Relaxed structures from a DFT study of interstitial F at the coincidence interface of NiAl(110) with two sheets of graphene

They can include metastable forms and reference structures, such as a clean host or a free molecule. Learned potentials proposed many of the starting structures, and made any amorphous part.

A periodic cell (Al54C80FNi54), relaxed in r2SCAN+rVV10 with the first 58 atoms held:
189
Lattice="8.5725 0 0 0 12.1234 0 -4.1205 0 20.717" pbc="T T T"
C -2.242 1.199 15.523
C -0.816 1.199 15.523
C 2.044 1.199 15.521
C 3.47 1.199 15.521
C -2.959 2.412 15.52
C -0.099 2.412 15.523
C 1.327 2.412 15.523
C 4.187 2.412 15.52
C -2.242 3.624 15.518
C -0.817 3.624 15.521
C 2.045 3.624 15.52
C 3.47 3.624 15.517
C -2.959 4.836 15.518
C -0.098 4.836 15.52
C 1.327 4.836 15.518
C 4.188 4.836 15.517
C -2.242 6.049 15.521
C -0.816 6.049 15.519
C 2.044 6.049 15.517
C 3.47 6.049 15.518
C -2.959 7.262 15.518
C -0.098 7.261 15.52
C 1.327 7.261 15.518
C 4.188 7.262 15.517
C -2.242 8.473 15.518
C -0.817 8.473 15.521
C 2.045 8.473 15.52
C 3.47 8.473 15.517
C -2.959 9.685 15.52
C -0.099 9.686 15.523
C 1.327 9.686 15.523
C 4.187 9.686 15.52
C -2.242 10.898 15.523
C -0.816 10.898 15.523
C 2.044 10.899 15.521
C 3.47 10.899 15.521
C -2.96 12.11 15.522
C -0.098 12.11 15.523
C 1.327 12.11 15.521
C 4.188 12.11 15.52
Al -2.02 2.006 19.077
Al 0.838 2.009 19.075
Al 3.696 2.007 19.075
Al -2.019 6.049 19.073
Al 0.839 6.049 19.079
Al 3.695 6.049 19.073
Al -2.02 10.091 19.077
Al 0.838 10.088 19.075
Al 3.696 10.09 19.075
Ni -3.449 4.03 19.255
Ni -0.593 4.028 19.253
Ni 2.267 4.027 19.254
Ni -3.449 8.068 19.255
Ni -0.593 8.07 19.253
Ni 2.267 8.07 19.254
Ni -3.45 12.11 19.255
Ni -0.588 12.11 19.254
Ni 2.263 12.11 19.255
Al 4.958 4.027 0.449
Al 7.815 4.026 0.449
Al 2.1 8.066 0.446
Al 4.957 8.067 0.445
Al 7.816 8.067 0.446
Al 2.101 12.11 0.446
Al 4.958 12.109 0.448
Al 7.815 12.109 0.447
Ni 0.67 2.006 0.47
Ni 3.531 2.007 0.47
Ni 6.386 2.006 0.47
Al 2.1 4.026 0.45
Ni 0.671 6.046 0.469
Ni 3.529 6.046 0.469
Ni 6.387 6.047 0.47
Ni 0.672 10.088 0.467
Ni 3.529 10.088 0.467
Ni 6.386 10.088 0.467
Al 2.1 2.004 2.477
Al 4.96 2.004 2.48
Al 7.813 2.003 2.48
Ni 0.667 4.023 2.465
Ni 3.533 4.023 2.465
Ni 6.386 4.025 2.465
Al 2.1 6.043 2.476
Al 4.958 6.044 2.479
Al 7.816 6.044 2.479
Ni 0.672 8.065 2.456
Ni 3.528 8.065 2.456
Ni 6.386 8.065 2.455
Al 2.1 10.086 2.473
Al 4.956 10.085 2.473
Al 7.817 10.085 2.473
Ni 0.671 12.107 2.457
Ni 3.53 12.107 2.458
Ni 6.387 12.102 2.459
Ni 0.671 2.003 4.505
Ni 3.53 2.003 4.506
Ni 6.386 2.001 4.509
Al -0.763 4.021 4.502
Al 2.1 4.02 4.485
Al 4.963 4.021 4.502
Ni 0.675 6.039 4.505
Ni 3.525 6.039 4.505
Ni 6.386 6.041 4.505
Al -0.755 8.063 4.48
Al 2.1 8.062 4.481
Al 4.955 8.063 4.48
Ni 0.673 10.083 4.498
Ni 3.527 10.083 4.498
Ni 6.386 10.08 4.493
Al -0.757 12.102 4.485
Al 2.1 12.104 4.478
Al 4.957 12.102 4.485
Al -0.752 1.999 6.513
Al 2.1 1.994 6.51
Al 4.952 1.999 6.514
Ni 0.687 4.019 6.503
Ni 3.512 4.019 6.503
Al -0.75 6.045 6.507
Al 2.1 6.044 6.519
Al 4.95 6.045 6.507
Ni 0.676 8.063 6.49
Ni 3.524 8.063 6.489
Ni 6.386 8.078 6.47
Al -0.755 10.082 6.511
Al 2.1 10.081 6.507
Al 4.955 10.082 6.511
Ni 0.678 12.098 6.488
Ni 3.522 12.099 6.488
Ni 6.386 12.09 6.483
Ni 6.386 4.023 6.561
Ni 6.387 1.868 8.38
Ni 0.679 1.999 8.423
Ni 3.519 1.999 8.423
Ni 0.67 6.04 8.432
Ni 3.53 6.04 8.431
Ni 6.387 6.14 8.365
Ni 0.685 10.076 8.424
Ni 3.515 10.077 8.423
Ni 6.386 10.076 8.418
Al -0.739 4.029 8.624
Al 4.937 4.029 8.623
Al -0.746 8.08 8.611
Al 2.1 8.057 8.614
Al 4.946 8.08 8.611
Al -0.738 12.069 8.608
Al 2.1 12.098 8.62
Al 4.938 12.07 8.608
Al 2.1 4.02 8.65
F 6.382 3.826 9.827
C -1.522 0.02 12.197
C 1.339 0.02 12.188
C 2.764 0.02 12.187
C 5.626 0.02 12.197
C -0.804 1.233 12.232
C 0.621 1.232 12.221
C 3.483 1.232 12.219
C 4.907 1.233 12.229
C 1.34 2.443 12.246
C 2.764 2.443 12.244
C 0.621 6.081 12.235
C 3.483 6.081 12.233
C -1.523 7.293 12.213
C 1.339 7.293 12.199
C 2.764 7.293 12.198
C 5.626 7.293 12.213
C -0.804 8.505 12.18
C 0.621 8.505 12.178
C 3.482 8.505 12.178
C 4.907 8.505 12.179
C -1.523 9.718 12.168
C 1.34 9.718 12.167
C 2.764 9.718 12.166
C 5.626 9.718 12.169
C -0.804 10.93 12.174
C 0.621 10.93 12.171
C 3.483 10.93 12.171
C 4.907 10.93 12.173
C -1.522 2.444 12.282
C 5.626 2.444 12.28
C -0.803 3.656 12.302
C 0.62 3.656 12.27
C 3.483 3.656 12.268
C 4.907 3.656 12.296
C -1.522 4.87 12.305
C 1.339 4.869 12.254
C 2.764 4.869 12.252
C 5.626 4.87 12.303
C -0.804 6.08 12.254
C 4.907 6.08 12.251

A periodic cell (Al54C80FNi54), relaxed in r2SCAN+rVV10 with the first 58 atoms held:
189
Lattice="8.5725 0 0 0 12.1234 0 -4.1205 0 20.717" pbc="T T T"
C -2.242 1.199 15.523
C -0.816 1.199 15.523
C 2.044 1.199 15.521
C 3.47 1.199 15.521
C -2.959 2.412 15.52
C -0.099 2.412 15.523
C 1.327 2.412 15.523
C 4.187 2.412 15.52
C -2.242 3.624 15.518
C -0.817 3.624 15.521
C 2.045 3.624 15.52
C 3.47 3.624 15.517
C -2.959 4.836 15.518
C -0.098 4.836 15.52
C 1.327 4.836 15.518
C 4.188 4.836 15.517
C -2.242 6.049 15.521
C -0.816 6.049 15.519
C 2.044 6.049 15.517
C 3.47 6.049 15.518
C -2.959 7.262 15.518
C -0.098 7.261 15.52
C 1.327 7.261 15.518
C 4.188 7.262 15.517
C -2.242 8.473 15.518
C -0.817 8.473 15.521
C 2.045 8.473 15.52
C 3.47 8.473 15.517
C -2.959 9.685 15.52
C -0.099 9.686 15.523
C 1.327 9.686 15.523
C 4.187 9.686 15.52
C -2.242 10.898 15.523
C -0.816 10.898 15.523
C 2.044 10.899 15.521
C 3.47 10.899 15.521
C -2.96 12.11 15.522
C -0.098 12.11 15.523
C 1.327 12.11 15.521
C 4.188 12.11 15.52
Al -2.02 2.006 19.077
Al 0.838 2.009 19.075
Al 3.696 2.007 19.075
Al -2.019 6.049 19.073
Al 0.839 6.049 19.079
Al 3.695 6.049 19.073
Al -2.02 10.091 19.077
Al 0.838 10.088 19.075
Al 3.696 10.09 19.075
Ni -3.449 4.03 19.255
Ni -0.593 4.028 19.253
Ni 2.267 4.027 19.254
Ni -3.449 8.068 19.255
Ni -0.593 8.07 19.253
Ni 2.267 8.07 19.254
Ni -3.45 12.11 19.255
Ni -0.588 12.11 19.254
Ni 2.263 12.11 19.255
Al 2.101 4.027 0.447
Al 4.957 4.028 0.444
Al 7.818 4.027 0.446
Al 2.101 8.07 0.448
Al 4.958 8.068 0.446
Al 7.816 8.069 0.447
Al 2.103 12.109 0.448
Al 4.959 12.11 0.449
Al 7.813 12.109 0.448
Ni 0.672 2.004 0.467
Ni 3.531 2.007 0.47
Ni 6.387 2.009 0.471
Ni 0.673 6.049 0.469
Ni 3.528 6.049 0.468
Ni 6.389 6.048 0.467
Ni 0.671 10.091 0.469
Ni 3.532 10.089 0.47
Ni 6.386 10.089 0.469
Al 2.105 2.003 2.473
Al 4.959 2.006 2.477
Al 7.816 2.003 2.475
Ni 0.674 4.024 2.46
Ni 3.531 4.029 2.454
Ni 6.387 4.024 2.45
Al 2.1 6.048 2.474
Al 4.959 6.045 2.474
Al 7.819 6.045 2.475
Ni 0.669 8.071 2.456
Ni 3.535 8.065 2.459
Ni 6.386 8.061 2.458
Al 2.106 10.087 2.475
Al 4.962 10.086 2.48
Al 7.809 10.087 2.475
Ni 0.67 12.104 2.458
Ni 3.537 12.107 2.464
Ni 6.384 12.11 2.466
Ni 0.679 2.001 4.489
Ni 3.537 2.001 4.502
Ni 6.384 2.002 4.503
Al -0.754 4.024 4.48
Al 2.104 4.024 4.482
Al 4.96 4.027 4.482
Ni 0.674 6.045 4.505
Ni 3.53 6.041 4.497
Ni 6.391 6.037 4.492
Al -0.759 8.065 4.486
Al 2.1 8.065 4.475
Al 4.965 8.062 4.494
Ni 0.662 10.09 4.483
Ni 3.544 10.081 4.505
Ni 6.382 10.086 4.515
Al -0.764 12.108 4.495
Al 2.114 12.104 4.479
Al 4.962 12.105 4.507
Al -0.74 2.011 6.494
Al 2.102 2.011 6.497
Al 4.958 2.026 6.512
Ni 0.675 4.035 6.494
Ni 3.527 4.03 6.493
Ni 6.397 4.027 6.486
Al 2.104 6.047 6.513
Al 4.964 6.046 6.506
Al -0.76 6.05 6.511
Ni 0.677 8.058 6.488
Ni 3.519 8.065 6.484
Ni 6.396 8.081 6.513
Al -0.742 10.09 6.513
Al 2.075 10.08 6.473
Al 4.96 10.087 6.542
Ni 0.697 12.116 6.466
Ni 3.536 12.095 6.537
Ni 6.378 12.111 6.556
Ni 0.692 2.043 8.417
Ni 3.493 2.044 8.42
Ni 6.429 2.029 8.398
Ni 0.666 6.043 8.425
Ni 3.537 6.035 8.423
Ni 6.389 6.044 8.424
Ni 3.391 10.044 8.368
Ni 6.473 10.016 8.433
Ni 0.687 10.093 8.429
Al -0.682 0.022 8.555
Al 2.082 0.009 8.616
Al 4.929 0.123 8.601
Al -0.753 4.038 8.616
Al 4.968 4.023 8.609
Al 2.1 4.052 8.617
Al 2.087 8.036 8.624
Al 4.941 8.033 8.565
Al -0.734 8.05 8.62
F 5.378 11.153 9.867
C -0.86 1.19 12.245
C 0.565 1.19 12.226
C -1.578 2.402 12.214
C 1.284 2.402 12.197
C 2.708 2.402 12.204
C 5.571 2.401 12.221
C -0.86 3.615 12.176
C 0.565 3.614 12.172
C 3.427 3.614 12.178
C 4.852 3.614 12.179
C -1.578 4.828 12.164
C 1.283 4.827 12.159
C 2.709 4.827 12.159
C 5.57 4.828 12.164
C -0.859 6.04 12.168
C 0.565 6.04 12.162
C 3.427 6.04 12.164
C 4.851 6.04 12.168
C -1.578 7.253 12.19
C 1.283 7.253 12.18
C 2.708 7.253 12.184
C 5.57 7.253 12.193
C -0.86 8.466 12.217
C 0.565 8.466 12.208
C 3.426 8.465 12.229
C 4.851 8.466 12.238
C 1.284 9.678 12.239
C 1.284 12.101 12.249
C 3.427 1.19 12.253
C 4.852 1.19 12.277
C -1.58 9.678 12.27
C 2.708 9.678 12.259
C 5.569 9.678 12.303
C -0.861 10.889 12.278
C 0.564 10.889 12.254
C 3.428 10.889 12.307
C -1.58 12.102 12.297
C 2.709 12.101 12.27
C 5.569 12.102 12.341
C 4.85 10.889 12.355

A periodic cell (Al54C80Ni54), relaxed in r2SCAN+rVV10 with the first 58 atoms held:
188
Lattice="8.5725 0 0 0 12.1234 0 -4.1205 0 20.717" pbc="T T T"
C -2.242 1.199 15.523
C -0.816 1.199 15.523
C 2.044 1.199 15.521
C 3.47 1.199 15.521
C -2.959 2.412 15.52
C -0.099 2.412 15.523
C 1.327 2.412 15.523
C 4.187 2.412 15.52
C -2.242 3.624 15.518
C -0.817 3.624 15.521
C 2.045 3.624 15.52
C 3.47 3.624 15.517
C -2.959 4.836 15.518
C -0.098 4.836 15.52
C 1.327 4.836 15.518
C 4.188 4.836 15.517
C -2.242 6.049 15.521
C -0.816 6.049 15.519
C 2.044 6.049 15.517
C 3.47 6.049 15.518
C -2.959 7.262 15.518
C -0.098 7.261 15.52
C 1.327 7.261 15.518
C 4.188 7.262 15.517
C -2.242 8.473 15.518
C -0.817 8.473 15.521
C 2.045 8.473 15.52
C 3.47 8.473 15.517
C -2.959 9.685 15.52
C -0.099 9.686 15.523
C 1.327 9.686 15.523
C 4.187 9.686 15.52
C -2.242 10.898 15.523
C -0.816 10.898 15.523
C 2.044 10.899 15.521
C 3.47 10.899 15.521
C -2.96 12.11 15.522
C -0.098 12.11 15.523
C 1.327 12.11 15.521
C 4.188 12.11 15.52
Al -2.02 2.006 19.077
Al 0.838 2.009 19.075
Al 3.696 2.007 19.075
Al -2.019 6.049 19.073
Al 0.839 6.049 19.079
Al 3.695 6.049 19.073
Al -2.02 10.091 19.077
Al 0.838 10.088 19.075
Al 3.696 10.09 19.075
Ni -3.449 4.03 19.255
Ni -0.593 4.028 19.253
Ni 2.267 4.027 19.254
Ni -3.449 8.068 19.255
Ni -0.593 8.07 19.253
Ni 2.267 8.07 19.254
Ni -3.45 12.11 19.255
Ni -0.588 12.11 19.254
Ni 2.263 12.11 19.255
Ni 0.672 2.007 0.474
Ni 3.53 2.008 0.474
Ni 6.387 2.008 0.474
Al 2.101 4.028 0.451
Al 4.958 4.028 0.45
Al 7.816 4.028 0.451
Ni 0.672 6.049 0.474
Ni 3.529 6.049 0.474
Ni 6.388 6.049 0.474
Al 2.101 8.069 0.451
Al 4.958 8.069 0.45
Al 7.816 8.069 0.451
Ni 0.671 10.09 0.474
Ni 3.53 10.09 0.474
Ni 6.387 10.089 0.474
Al 2.101 12.11 0.451
Al 4.958 12.11 0.452
Al 7.815 12.11 0.451
Al 2.1 2.007 2.485
Al 4.958 2.007 2.485
Al 7.815 2.007 2.485
Ni 0.672 4.028 2.467
Ni 3.529 4.028 2.467
Ni 6.387 4.028 2.466
Al 2.1 6.048 2.485
Al 4.958 6.048 2.485
Al 7.816 6.048 2.485
Ni 0.672 8.069 2.467
Ni 3.529 8.069 2.467
Ni 6.387 8.069 2.467
Al 2.1 10.09 2.485
Al 4.958 10.09 2.485
Al 7.815 10.09 2.485
Ni 0.672 12.11 2.467
Ni 3.529 12.11 2.467
Ni 6.387 12.11 2.467
Ni 0.672 2.007 4.515
Ni 3.529 2.007 4.515
Ni 6.387 2.007 4.516
Al -0.757 4.028 4.497
Al 2.1 4.028 4.497
Al 4.958 4.028 4.497
Ni 0.672 6.048 4.515
Ni 3.529 6.048 4.515
Ni 6.387 6.048 4.515
Al -0.757 8.069 4.497
Al 2.1 8.069 4.497
Al 4.958 8.069 4.497
Ni 0.672 10.089 4.515
Ni 3.529 10.089 4.515
Ni 6.387 10.09 4.516
Al -0.757 12.11 4.497
Al 2.1 12.11 4.497
Al 4.958 12.11 4.497
Al -0.757 2.007 6.531
Al 2.1 2.007 6.53
Al 4.958 2.007 6.531
Ni 0.671 4.028 6.508
Ni 3.53 4.028 6.508
Ni 6.387 4.028 6.508
Al -0.757 6.048 6.53
Al 2.1 6.048 6.532
Al 4.958 6.048 6.53
Ni 0.671 8.069 6.508
Ni 3.53 8.069 6.508
Ni 6.387 8.069 6.508
Al -0.757 10.09 6.531
Al 2.1 10.089 6.53
Al 4.958 10.09 6.531
Ni 0.672 12.11 6.509
Ni 3.529 12.11 6.509
Ni 6.387 12.11 6.508
Ni 0.673 2.006 8.444
Ni 3.528 2.006 8.444
Ni 6.387 2.009 8.443
Ni 0.668 6.048 8.445
Ni 3.533 6.048 8.445
Ni 6.387 6.048 8.442
Ni 0.673 10.09 8.444
Ni 3.527 10.09 8.444
Ni 6.387 10.088 8.444
Al -0.757 4.027 8.626
Al 2.1 4.03 8.622
Al 4.958 4.027 8.626
Al -0.757 8.07 8.626
Al 2.1 8.067 8.622
Al 4.958 8.07 8.626
Al -0.758 12.11 8.624
Al 2.1 12.11 8.628
Al 4.959 12.11 8.624
C -0.755 1.209 12.183
C 0.669 1.209 12.181
C 3.531 1.209 12.181
C 4.955 1.209 12.183
C -1.474 2.421 12.182
C 1.388 2.421 12.181
C 2.812 2.421 12.181
C 5.675 2.421 12.182
C -0.755 3.633 12.18
C 0.669 3.633 12.18
C 3.531 3.633 12.18
C 4.956 3.633 12.179
C -1.474 4.846 12.181
C 1.388 4.846 12.179
C 2.812 4.846 12.178
C 5.674 4.846 12.181
C -0.755 6.058 12.183
C 0.669 6.058 12.178
C 3.532 6.058 12.178
C 4.955 6.058 12.182
C -1.474 7.27 12.181
C 1.388 7.27 12.179
C 2.812 7.27 12.178
C 5.674 7.27 12.181
C -0.755 8.483 12.18
C 0.669 8.483 12.18
C 3.531 8.483 12.18
C 4.956 8.483 12.179
C -1.474 9.696 12.182
C 1.388 9.695 12.181
C 2.812 9.695 12.181
C 5.675 9.696 12.182
C -0.755 10.907 12.183
C 0.669 10.907 12.181
C 3.531 10.907 12.181
C 4.955 10.907 12.183
C -1.474 12.12 12.183
C 1.388 12.12 12.179
C 2.813 12.12 12.179
C 5.674 12.12 12.183

A slab (Al54C80FNi54), relaxed in r2SCAN+rVV10 with the first 58 atoms held:
189
Lattice="8.5725 0 0 0 12.1234 0 0 0 30.2" pbc="T T F"
C 2.044 1.199 9.864
C 3.47 1.199 9.864
C 6.331 1.199 9.865
C 7.757 1.199 9.866
C 1.327 2.412 9.865
C 4.187 2.412 9.863
C 5.614 2.412 9.862
C 8.474 2.412 9.865
C 2.045 3.624 9.863
C 3.47 3.624 9.86
C 6.331 3.624 9.861
C 7.756 3.624 9.864
C 1.327 4.836 9.861
C 4.188 4.836 9.86
C 5.614 4.836 9.861
C 8.475 4.836 9.862
C 2.044 6.049 9.86
C 3.47 6.049 9.861
C 6.331 6.049 9.863
C 7.757 6.049 9.862
C 1.327 7.261 9.861
C 4.188 7.262 9.86
C 5.614 7.262 9.861
C 8.475 7.261 9.862
C 2.045 8.473 9.863
C 3.47 8.473 9.86
C 6.331 8.473 9.861
C 7.756 8.473 9.864
C 1.327 9.686 9.865
C 4.187 9.686 9.863
C 5.614 9.685 9.862
C 8.474 9.686 9.865
C 2.044 10.899 9.864
C 3.47 10.899 9.864
C 6.331 10.898 9.865
C 7.757 10.898 9.866
C 1.327 12.11 9.864
C 4.188 12.11 9.863
C 5.613 12.11 9.865
C 8.475 12.11 9.866
Al 0.838 2.009 13.417
Al 3.696 2.007 13.418
Al 6.553 2.006 13.42
Al 0.839 6.049 13.422
Al 3.695 6.049 13.416
Al 6.554 6.049 13.416
Al 0.838 10.088 13.417
Al 3.696 10.09 13.418
Al 6.553 10.091 13.42
Ni 2.267 4.027 13.597
Ni 5.124 4.03 13.598
Ni 7.98 4.028 13.596
Ni 2.267 8.07 13.597
Ni 5.124 8.068 13.598
Ni 7.98 8.07 13.596
Ni 2.263 12.11 13.598
Ni 5.123 12.11 13.597
Ni 7.985 12.11 13.596
C 0.538 1.088 6.495
C 3.399 1.088 6.494
C 4.824 1.088 6.494
C 7.686 1.088 6.495
C 1.256 2.301 6.494
C 2.681 2.3 6.494
C 5.542 2.301 6.494
C 6.967 2.3 6.494
C 0.538 3.513 6.493
C 3.399 3.513 6.493
C 4.824 3.513 6.493
C 7.686 3.513 6.493
C 1.256 4.725 6.492
C 2.681 4.725 6.492
C 5.542 4.725 6.493
C 6.967 4.725 6.493
C 0.538 5.937 6.492
C 3.399 5.938 6.492
C 4.824 5.937 6.492
C 7.686 5.938 6.492
C 2.681 7.15 6.492
C 6.967 7.15 6.492
C 1.256 7.15 6.492
C 5.542 7.15 6.492
C 0.538 8.362 6.493
C 3.399 8.362 6.493
C 4.824 8.362 6.493
C 7.686 8.362 6.493
C 1.256 9.575 6.494
C 2.681 9.574 6.494
C 5.542 9.575 6.494
C 6.967 9.574 6.494
C 0.538 10.787 6.494
C 3.399 10.787 6.494
C 4.824 10.787 6.494
C 7.686 10.787 6.495
C 1.256 11.999 6.495
C 2.681 11.999 6.495
C 5.542 11.999 6.495
C 6.967 11.999 6.495
Ni 2.266 2.008 15.527
Ni 5.124 2.008 15.527
Ni 7.981 2.008 15.527
Al 0.837 4.03 15.508
Al 3.695 4.029 15.509
Al 6.553 4.031 15.509
Ni 2.267 6.05 15.535
Ni 5.123 6.05 15.535
Ni 7.982 6.05 15.535
Al 0.837 8.069 15.517
Al 3.695 8.069 15.518
Al 6.553 8.069 15.519
Ni 2.266 10.089 15.535
Ni 5.123 10.089 15.536
Ni 7.983 10.089 15.536
Al 0.837 12.109 15.51
Al 3.695 12.109 15.509
Al 6.553 12.108 15.508
Al 0.835 2.008 17.535
Al 3.697 2.008 17.534
Al 6.553 2.008 17.535
Ni 2.266 4.024 17.518
Ni 5.124 4.029 17.519
Ni 7.981 4.029 17.518
Al 0.838 6.051 17.548
Al 3.694 6.051 17.549
Al 6.553 6.052 17.546
Ni 2.266 8.069 17.541
Ni 5.12 8.07 17.542
Ni 7.985 8.07 17.542
Al 0.838 10.088 17.549
Al 3.694 10.088 17.549
Al 6.553 10.087 17.546
Ni 2.266 12.115 17.519
Ni 5.124 12.11 17.518
Ni 7.981 12.11 17.519
Al 0.835 4.028 19.545
Al 3.697 4.028 19.545
Al 6.553 4.031 19.544
Al 0.835 12.111 19.545
Al 3.698 12.111 19.545
Al 6.552 12.108 19.544
Ni 2.266 2.008 19.555
Ni 5.127 2.008 19.559
Ni 7.978 2.008 19.559
Ni 2.266 6.048 19.578
Ni 5.125 6.054 19.578
Ni 7.98 6.054 19.578
Al 0.847 8.069 19.586
Al 3.686 8.069 19.586
Al 6.553 8.069 19.571
Ni 2.266 10.091 19.578
Ni 5.125 10.085 19.578
Ni 7.98 10.085 19.578
Ni 2.266 0.004 21.539
Ni 2.266 4.011 21.539
Al 0.833 2.008 21.57
Al 3.7 2.008 21.57
Al 6.553 2.008 21.567
Ni 5.13 4.029 21.556
Ni 7.975 4.028 21.555
Al 0.833 6.047 21.58
Al 3.7 6.047 21.58
Al 6.553 6.05 21.59
Ni 5.128 8.07 21.597
Ni 7.977 8.07 21.597
Al 0.833 10.092 21.58
Al 3.7 10.092 21.58
Al 6.552 10.089 21.59
Ni 5.13 12.111 21.555
Ni 7.975 12.111 21.556
Ni 2.266 8.07 21.683
Ni 2.266 5.947 23.438
Ni 2.267 10.192 23.438
Ni 2.266 2.008 23.474
Ni 5.137 2.008 23.481
Ni 7.968 2.008 23.481
Ni 5.114 6.058 23.499
Ni 7.991 6.058 23.498
Ni 5.113 10.082 23.498
Ni 7.991 10.082 23.499
Al 0.824 0.01 23.68
Al 3.709 0.011 23.68
Al 0.824 4.005 23.68
Al 3.709 4.005 23.68
Al 6.553 4.035 23.688
Al 6.552 8.07 23.731
Al 6.552 12.104 23.688
Al 0.857 8.07 23.803
Al 3.675 8.069 23.803
F 2.262 8.068 25.093

A slab (Al54C80FNi54), relaxed in r2SCAN+rVV10 with the first 58 atoms held:
189
Lattice="8.5725 0 0 0 12.1234 0 0 0 30.2" pbc="T T F"
C 2.044 1.199 9.864
C 3.47 1.199 9.864
C 6.331 1.199 9.865
C 7.757 1.199 9.866
C 1.327 2.412 9.865
C 4.187 2.412 9.863
C 5.614 2.412 9.862
C 8.474 2.412 9.865
C 2.045 3.624 9.863
C 3.47 3.624 9.86
C 6.331 3.624 9.861
C 7.756 3.624 9.864
C 1.327 4.836 9.861
C 4.188 4.836 9.86
C 5.614 4.836 9.861
C 8.475 4.836 9.862
C 2.044 6.049 9.86
C 3.47 6.049 9.861
C 6.331 6.049 9.863
C 7.757 6.049 9.862
C 1.327 7.261 9.861
C 4.188 7.262 9.86
C 5.614 7.262 9.861
C 8.475 7.261 9.862
C 2.045 8.473 9.863
C 3.47 8.473 9.86
C 6.331 8.473 9.861
C 7.756 8.473 9.864
C 1.327 9.686 9.865
C 4.187 9.686 9.863
C 5.614 9.685 9.862
C 8.474 9.686 9.865
C 2.044 10.899 9.864
C 3.47 10.899 9.864
C 6.331 10.898 9.865
C 7.757 10.898 9.866
C 1.327 12.11 9.864
C 4.188 12.11 9.863
C 5.613 12.11 9.865
C 8.475 12.11 9.866
Al 0.838 2.009 13.417
Al 3.696 2.007 13.418
Al 6.553 2.006 13.42
Al 0.839 6.049 13.422
Al 3.695 6.049 13.416
Al 6.554 6.049 13.416
Al 0.838 10.088 13.417
Al 3.696 10.09 13.418
Al 6.553 10.091 13.42
Ni 2.267 4.027 13.597
Ni 5.124 4.03 13.598
Ni 7.98 4.028 13.596
Ni 2.267 8.07 13.597
Ni 5.124 8.068 13.598
Ni 7.98 8.07 13.596
Ni 2.263 12.11 13.598
Ni 5.123 12.11 13.597
Ni 7.985 12.11 13.596
C 0.594 1.16 6.493
C 3.455 1.161 6.493
C 4.88 1.16 6.493
C 7.741 1.161 6.493
C 1.312 2.373 6.493
C 2.737 2.373 6.492
C 5.598 2.373 6.493
C 7.023 2.373 6.493
C 0.594 3.585 6.492
C 3.455 3.585 6.492
C 4.88 3.585 6.492
C 7.741 3.585 6.492
C 1.312 4.798 6.491
C 2.737 4.797 6.491
C 5.598 4.798 6.491
C 7.023 4.797 6.491
C 0.594 6.01 6.491
C 3.455 6.01 6.491
C 4.88 6.01 6.491
C 7.742 6.01 6.491
C 1.312 7.222 6.491
C 2.737 7.222 6.491
C 5.598 7.222 6.491
C 7.023 7.222 6.491
C 0.594 8.434 6.492
C 3.455 8.435 6.492
C 4.88 8.434 6.492
C 7.742 8.435 6.492
C 1.312 9.647 6.493
C 2.737 9.647 6.492
C 5.598 9.647 6.493
C 7.023 9.647 6.493
C 0.594 10.859 6.493
C 3.455 10.859 6.493
C 4.88 10.859 6.493
C 7.741 10.859 6.493
C 1.312 12.072 6.493
C 2.737 12.071 6.493
C 5.598 12.072 6.493
C 7.023 12.071 6.493
Ni 2.266 2.011 15.534
Ni 5.125 2.008 15.536
Ni 7.981 2.008 15.537
Al 0.836 4.029 15.517
Al 3.697 4.028 15.518
Al 6.553 4.028 15.517
Ni 2.267 6.046 15.534
Ni 5.125 6.049 15.536
Ni 7.979 6.049 15.536
Al 0.838 8.067 15.509
Al 3.694 8.068 15.51
Al 6.553 8.069 15.509
Ni 2.266 10.09 15.53
Ni 5.122 10.09 15.528
Ni 7.983 10.09 15.528
Al 0.838 12.113 15.511
Al 3.694 12.113 15.509
Al 6.553 12.111 15.508
Al 0.834 2.011 17.547
Al 3.698 2.01 17.547
Al 6.552 2.007 17.548
Ni 2.266 4.029 17.536
Ni 5.13 4.029 17.544
Ni 7.975 4.029 17.544
Al 0.834 6.046 17.546
Al 3.699 6.046 17.547
Al 6.552 6.05 17.548
Ni 2.266 8.065 17.52
Ni 5.124 8.074 17.52
Ni 7.981 8.075 17.52
Al 0.842 10.09 17.538
Al 3.691 10.09 17.538
Al 6.553 10.09 17.535
Ni 2.266 12.116 17.52
Ni 5.124 12.106 17.519
Ni 7.981 12.106 17.52
Al 0.84 8.067 19.546
Al 3.692 8.067 19.546
Al 6.553 8.072 19.548
Al 0.84 12.113 19.546
Al 3.692 12.113 19.546
Al 6.552 12.107 19.548
Ni 2.266 2.017 19.564
Ni 5.133 2.007 19.581
Ni 7.972 2.007 19.582
Al 0.822 4.028 19.574
Al 3.71 4.028 19.574
Al 6.552 4.028 19.592
Ni 2.266 6.039 19.564
Ni 5.133 6.049 19.581
Ni 7.972 6.049 19.581
Ni 2.266 10.089 19.572
Ni 5.119 10.089 19.557
Ni 7.986 10.089 19.557
Ni 5.119 8.075 21.548
Ni 7.986 8.075 21.548
Ni 5.118 12.104 21.548
Ni 7.986 12.104 21.548
Al 0.843 2.007 21.569
Al 3.69 2.007 21.569
Al 6.552 1.998 21.607
Ni 2.266 4.028 21.56
Al 0.843 6.049 21.569
Al 3.69 6.049 21.569
Al 6.553 6.058 21.606
Ni 2.266 8.071 21.563
Al 0.836 10.09 21.577
Al 3.696 10.09 21.577
Al 6.552 10.09 21.569
Ni 2.266 12.108 21.563
Ni 5.149 4.028 21.653
Ni 7.955 4.028 21.653
Ni 2.267 1.993 23.485
Ni 5.078 1.994 23.473
Ni 8.026 1.993 23.473
Ni 2.266 6.063 23.485
Ni 5.08 6.063 23.473
Ni 8.025 6.062 23.473
Ni 2.266 10.09 23.486
Ni 5.131 10.09 23.481
Ni 7.974 10.09 23.482
Al 0.871 4.028 23.689
Al 3.662 4.029 23.689
Al 0.837 8.081 23.689
Al 3.695 8.081 23.689
Al 6.553 8.063 23.674
Al 0.837 12.099 23.689
Al 3.695 12.099 23.689
Al 6.552 12.116 23.674
Al 6.552 4.029 23.941
F 6.553 4.022 25.621
